DFT results

orthorhombic BaMg2LaFe intermetallic [Imma], C2/m order | PET-OMat-S (machine-learned potential) | volume: 29 Å³ per atom